Computed values

crystal, case, functional, remark, energy relative to the average O site (charge +1) [eV]
hydrogen interstitial in a-InGaZnO₄, mean for O sites in In1Zn2 coordination, DFT (r2SCAN), a learned potential made the glass; not checked against measurements, -0.44